First-principles data

PBE0-D3(BJ) run on the gas-phase reaction Nb(OEt)5 + SiH4 → NbH(OEt)4 + SiH3(OEt) finished: transition-state imaginary wavenumber (magnitude) = 173 cm⁻¹, breaking Si-H bond length in the transition state = 1.606 Å, breaking Nb-O bond length in the transition state = 2.140 Å, r‡(Nb···H), forming = 2.031 Å, r‡(O···Si), forming = 1.863 Å
rev-vdW-DF2 run on elementary step NH3* → NH2* + H* on NH-covered Ru(0001) with 5.9 preadsorbed NH per nm², slab area 1.02 × 10⁻¹⁴ cm² per cell finished: N-H bond length in the transition state (breaking bond) = 1.64 Å, modulus of the imaginary harmonic frequency of the transition structure on a rigid slab = 720 cm⁻¹, q_ads(TS), net Bader charge = -0.29 e, ZPVE correction to the forward barrier height = -0.26 eV
rev-vdW-DF2 run on the reaction CH3CH2OH* → CH3CH2O* + H* on Mo(110) (remark: not checked against measurements) finished: ΔrE for separately adsorbed species = -1.61 eV
ωB97M-V/C-PCM//B3LYP-D4 run on Si-N bond-breaking reaction in wet etching of silicon nitride by aqueous F⁻ (cluster model Si(NH2)(OH)2-NH2), plus 3 explicit H2O, etchant conc. 1 M, proceeding associatively (remark: this method missed its lab check; the change with temperature is unreliable; ωB97M-V's Si-N barriers are far below those from measured etch rates) finished: log10 of the reaction rate per bond in 1/s from the Eyring equation at 80 °C with 1 M etchant = 2.5
transition-state theory with Eckart tunneling on ωB97M-V//ωB97X-D3(BJ) run on the gas-phase protolysis TiCpCl3 + CH3OH → Ti(CH3O)CpCl2 + HCl (remark: this method missed its lab check on rates) finished: log₁₀ of the rate coefficient in cm³ molecule⁻¹ s⁻¹ at 100 °C in the high-pressure limit = -20.3, log₁₀ of the rate coefficient in cm³ molecule⁻¹ s⁻¹ at 200 °C in the high-pressure limit = -19.3, log₁₀ of the rate coefficient in cm³ molecule⁻¹ s⁻¹ at 300 °C in the high-pressure limit = -18.6, log₁₀ of the rate coefficient in cm³ molecule⁻¹ s⁻¹ at 400 °C in the high-pressure limit = -18.1
DFT (PBEsol) run on bare (0001)-oriented β-Si3N4 surface, band of the antisymmetric C-H stretch of CH3 bonded to N (mixed with the symmetric C-H stretch of CH3 bonded to C; the lower in wavenumber of 2 such; 2 modes per cell) at the reacting site after the step Hf(NEtMe)4 → Hf(NEtMe)3* + NEtMe*, computational cell 1.5 nm² in area (remark: such values missed their lab check in r2SCAN+rVV10; the product may have lower forms) finished: harmonic freq. (intensity-weighted avg.) = 2934 cm⁻¹
PBE0-D3(BJ)/SMD//B3LYP-D4 run on aqueous cleavage of the Si-O bond of Si(CH3)3-OSiH3 (a cluster model of a low-k organosilicate) by acetic acid, 3 additional explicit water molecules, 1 M etchant, direct pathway without an adduct, not the lowest path found (remark: this method missed its lab check) finished: free energy of activation ΔG_act (25 °C, max. rise from reactants or any prior minimum) = 118.7 kJ/mol
DFT (PBEsol) run on HfO2 in the tetragonal P42/nmc phase with 6.25% indium and 6.25% niobium substitution on the cation sublattice, σ = 0, single SQS configuration, Hf28In2Nb2O64 (remark: not checked against measurements; the tetragonal cell is distorted, and is tetragonal only on average) finished: smallest of the three pseudocubic lattice parameters = 5.061 Å, second-longest pseudocubic lattice parameter = 5.065 Å, maximum pseudocubic lattice parameter = 5.194 Å
r2SCAN+rVV10 run on short-circuited Pt/PbTiO3/Pt heterostructure (tetragonal P4mm film, all layers (001)-oriented), 17 cation planes thick, ending in TiO2, fcc Pt strained to fit the film, abrupt single-domain model, with Hf in place of all the outermost cations at its top interface, at the top electrode (remark: this method missed its lab check; includes any change in the interface's bonding) finished: change in electron barrier height on polarisation reversal (pointing away from the electrode minus towards it) = -1.14 eV, change in electron Schottky barrier height on polarization reversal, scaled to a thick film (P away from minus toward the electrode) = -1.09 eV, effective screening length λ_eff = -0.052 Å
r2SCAN+rVV10 run on bare RuAl(110) surface, surface Ru atom (bonded to H, 6 Al and 4 Ru; 0.1 Å above the adsorbate-free surface's top heavy atom) beside reacted SiH2(NMe2)2 (split into C4H12N2Si (on Al and Ru) and 2 × H (on Ru)), adsorbed at an areal density of 1.00/nm² (remark: other products may be lower) finished: Ru–H bond length = 1.85 Å, shortest Ru–Al bond length = 2.57 Å, length of the longest ruthenium–aluminum bond = 2.63 Å, smallest bond length d(Ru–Ru) = 2.89 Å, upper end of the Ru–Ru bond-length range = 3.03 Å
ωB97X-D3(BJ) run on transition state of the gas-phase oxygen transfer Rh(acac) + N2O → RhO(acac) + N2, triplet path; acac: acetylacetonate finished: d(N–O) of the breaking bond = 1.24 Å, N-O Mayer bond order (breaking bond) = 1.51, bond-forming Rh···O distance = 3.01 Å, Mayer bond order between the bond-forming Rh and O atoms = 0.11
r2SCAN+rVV10 run on N2H4 on an otherwise clean W(110) surface, 0.88 intact molecules per nm² finished: deformation energy of the surface = 0.15 eV, adsorbate deformation energy = 0.32 eV, interaction term of the adsorption energy, with adsorbate and surface in their deformed geometries = -2.51 eV, non-local dispersion part of the adsorption energy = -0.32 eV, ΔE_ZPE on adsorption = 0.08 eV, highest harmonic wavenumber of the adsorbate = 3468 cm⁻¹
r2SCAN ΔSCF on r2SCAN+rVV10 geometries run on bare, unpassivated amorphous InGaZnO4, C atom (in C2H5; bonded to 2 H and C, and to In of the surface) of reacted InEt3 (split into C4H10In (on O) and C2H5 (on In)), adsorbed at an areal density of 0.86/nm² (remark: not checked against measurements; one small patch, and a learned potential made the glass; other products may be lower) finished: core-level C 1s binding-energy shift (relative to C bonded to 2 H, C and In in gaseous InEt3) = 0.61 eV, initial-state part of the C 1s shift (relative to C bonded to 2 H, C and In in gaseous InEt3) = 1.74 eV, final-state (screening) part of the C 1s shift (relative to C bonded to 2 H, C and In in gaseous InEt3) = -1.13 eV
PBEsol ΔSCF on r2SCAN+rVV10 geometries run on (101)-oriented α-cristobalite SiO2 with a single-silanol surface concentration of 4.9 × 10¹⁴ cm⁻², surface O atom (bonded to H and Si, and to Hf of the adsorbate; donating an H bond to O; level with the adsorbate-free surface's top heavy atom) beside the adsorbed product of the step Hf-O-H* + TiCl4 → Hf-O-TiCl3* + HCl (earlier: HfCl4 binds at O-H and loses Cl as HCl, then H2O replaces the grafted group's Cl with OH, releasing HCl (three times)), adsorbed at an areal density of 0.61/nm² (remark: its lab check passed, but had no case like this; the product may have lower forms) finished: O 1s core-level binding energy (CLBE, from the surface's pre-adsorption vacuum level, aligned to one measured peak) = 539.72 eV, EB(O 1s) − EB(substrate O 1s) = 1.78 eV
ωB97X-D3(BJ) run on gaseous ZnH(hmds), name: (bis(trimethylsilyl)amido)hydridozinc finished: net Hirshfeld charge on the Zn atom = 0.46 e, Hirshfeld net atomic charge of the lone H substituent at the central Zn = -0.16 e, Hirshfeld charge on the bis(trimethylsilyl)amido ligand = -0.29 e
DD-RSH-CAM run on HfZrO4 (Cmmm), H on O's site, on the 4g site with 1 Hf + 2 Zr neighbours at a mean 2.10 Å (remark: the carriers may be the host's own; this method missed its lab check on levels) finished: FWHM at 300 K of the luminescence from hole capture by a centre of charge 0 = 0.73 eV
r2SCAN+rVV10 run on clean Rh(100) surface after uptake of 7.0 O atoms/nm², periodic surface cell, 1.15 nm² in area (remark: its electronic state is in doubt) finished: mean Bader charge per added oxygen atom bonded to 3 Rh = -0.80 e, average O-Rh distance for added O with 3 bonded Rh neighbors = 2.009 Å
scalar-relativistic r2SCAN run on single gas-phase pair of neutral Cr and Tc atoms, lowest electronic state found, relative to the separated-atom limit (remark: not checked against measurements) finished: interaction energy at a separation of 0.6 Å = 956.7 eV, interaction energy at a separation of 0.7 Å = 525.9 eV, interaction energy at a separation of 0.8 Å = 290.4 eV
PBE0-D3(BJ)/SMD//B3LYP-D4 with no outer waters and a literature proton hydration energy run on reaction [In(NH3)2(H2O)4]³⁺ ⇌ [In(NH3)2(OH)(H2O)3]²⁺ + H⁺ in aqueous solution (remark: the same calculation in ωB97M-V/SMD missed its lab check; the method's mean absolute error on like measurements is 4.1 log units) finished: −log Ka at 25 °C = 2.5
r2SCAN meta-GGA run on amorphous In-Ga-Zn oxide (In:Ga:Zn = 3:2:1), O atom (bonded to 2 In, 1 Ga and 1 Zn at 1.97 to 2.20 Å), defect-free, quenched sample 2 (remark: such values missed their lab check; a learned potential made the glass; the sign means little, as η is near 1) finished: ¹⁷O C_Q = 1.69 MHz, ηQ = 0.98
RPBE//rev-vdW-DF2 run on the reaction N2* → 2 N* on Al-terminated θ-CuAl2(001) (remark: not checked against measurements; the surface itself rearranges) finished: ΔrE for separately adsorbed species = -2.57 eV
HSE06 ΔSCF run on ZrO2-on-SiO2 dielectric stack on the (001) surface of silicon, Zr atom (bonded to 6 O at 2.02 to 2.45 Å; 4.8 Å into the amorphous ZrO2 from the SiO2/ZrO2 interface nearest the channel's upper face) in a stack (remark: atoms' shifts narrowly missed their lab check; one small model of the interface; a final state kept from drawing electrons into an empty level) finished: Zr 3d CLS vs. mean BE inside a-ZrO2 = 0.21 eV
DFT (PBEsol) run on cubic Cu (Fm-3m), tungsten as a solute on the (111) face, W substituting for a surface-layer Cu atom at the foot of the close-packed B-type step (triangular microfacet) on unreconstructed vicinal (332), terrace width 11.7 Å, one W per 7.6 Å of step (remark: converged only to about 0.04 eV) finished: work function change relative to the clean surface = 0.15 eV
r2SCAN-D4//ωB97X-D3(BJ) run on electron-attachment-induced fragmentation of vapor-phase MoSF4 into MoSF3⁻ and neutral F (remark: not checked against measurements) finished: Eth (thermochemical, 0 K) = 2.34 eV
PBEsol on HSE06 geometries run on Si, Cu on a lattice site, charge 0, spin 1/2, about Cs symmetry, nucleus: Si with 3 Si at 2.34 to 2.37 Å and 1 Cu at 2.37 Å, with the most spin, mean of 2 alike (remark: not the lowest state that a search found; not HSE06's ground state; a mean over unlike nuclei or directions; may be spin-contaminated; sensitive to the k-mesh; rough, as it's sensitive to the k-mesh; the isotropic part lacks core polarization) finished: ²⁹Si isotropic hyperfine coupling constant = -71.4 MHz, axial spin-dipolar term b of the ²⁹Si A-tensor (A∥ = a_iso + 2b) = -16.6 MHz
HSE06 hybrid DFT run on zinc-blende Si0.5Ge0.5 (F-43m), Ge self-interstitial, ordered phase of the alloy, minimum-energy defect configuration at each q (remark: the same atoms are lower as another defect; not checked against measurements) finished: ΔE^f (q = 0, hydrostatic, ΔV/V0 = -1.5%) = 144 meV, ΔE^f (q = 0, hydrostatic, ΔV/V0 = +1.5%) = -141 meV, change in defect formation energy at -2% biaxial strain in the (001) plane, most favorable orientation, charge state 0 = 206 meV, change in defect formation energy at +2% biaxial strain in the (001) plane, most favorable orientation, charge state 0 = -312 meV, ΔE_form (-1% strain, uniaxial stress ∥ [110], q = 0, most stable orientation) = 21 meV, ΔE_form (+1% strain, uniaxial stress ∥ [110], q = 0, most stable orientation) = -124 meV
rev-vdW-DF2 run on the reaction CH3NC* → CH2NC* + H* on Co/Si-terminated CoSi(100) finished: C-H bond length in the transition state (breaking bond) = 1.65 Å, modulus of the imaginary harmonic frequency of the transition structure on a rigid slab = 831 cm⁻¹, q_ads(TS), net Bader charge = -0.49 e, ZPVE correction to the forward barrier height = -0.15 eV
ωB97M-V//r2SCAN+rVV10 run on MoCl5 on amorphous Si2N2O with 1.7 NH2/nm², 3.4 OH/nm² and 3.4 NH/nm², 0.85 intact molecules per nm² (remark: not checked against measurements; one small patch, and a learned potential made the glass; the surface is metastable, as it has a lower form; a bond of the surface opens) finished: adsorption energy (negative if bound) = -1.56 eV
r2SCAN meta-GGA run on non-crystalline In-Zn oxide of metal composition In:Zn = 1:2, Zn atom (bonded to 4 O; 3.16 Å from the defect) at interstitial H (charge +1; as a hydroxyl; nearest metals Zn at 2.3 Å, In at 2.6 Å, In at 2.8 Å, In at 2.9 Å and Zn at 3.2 Å) (remark: not checked against measurements; a learned potential made the glass; without the cell's charged background, about 0.2 eV higher per unit of positive charge; with the core hole its sign may differ) finished: initial-state contribution to the Zn 1s binding energy shift from the average over Zn atoms in the defect-free film = 0.31 eV, initial-state zinc 1s core-electron binding energy minus that of the same atom without the defect = 0.27 eV
PBEsol ΔSCF on r2SCAN+rVV10 geometries run on bare α-Al2O3(0001), N atom (bonded to 2 C and Si, and to Al of the surface; one of 2 alike) of intact adsorbed SiH2(NEt2)2, coverage 0.73 per nm² (remark: not checked against measurements; partly dissociated, with a bond stretched by over 18%) finished: core-level N 1s binding-energy shift (relative to N bonded to 2 C and Si in gaseous SiH2(NEt2)2) = -0.14 eV
PBEsol + Boltzmann transport with electron-phonon scattering run on atokite (Pd3Sn) (remark: the same calculation in r2SCAN missed its lab check) finished: resistivity due to electron-phonon scattering at 295 K = 32.5 micro-ohm cm, electron mean free path λ at 295 K, from the ρλ product and the phonon-limited resistivity = 17.1 nm
B2GP-PLYP-D3(BJ)//ωB97X-D3(BJ) run on gas-phase dissociative electron attachment e⁻ + Hf(EtCp) → Hf + EtCp⁻ (remark: not checked against measurements; spin-contaminated; an atom's spin-orbit lowering may be too small) finished: Eth (thermochemical, 0 K) = 2.55 eV